Calculated properties

* Cu₂BrCl (space group P4̄m2): GGA-PBE energy of mixing from CuBr and CuCl in the F-43m structure 3.895 meV/atom